Simulation summary

compound	system	theory	remark	initial-state In 1s binding-energy shift (relative to its element's mean in the defect-free film) [eV]	initial-state In 1s binding-energy shift (relative to the same atom without the defect) [eV]
a-InGaZnO4	In atom (bonded to 4 O; to 5 O without the defect; 1.91 Å from the defect) at an O vacancy (charge 0; the missing O was bonded to 2 In and 1 Ga; nearest metals In at 1.9 Å, In at 1.9 Å, Ga at 3.0 Å, In at 3.1 Å and Ga at 3.5 Å)	r2SCAN meta-GGA	not checked against measurements; a learned potential made the glass; with the core hole its sign may differ	0.01	0.14